Formula & Space group & Method & V/N [Å^3/atom] \\
\hline
CsHF2 & P63/mmc & r2SCAN & 23.4 \\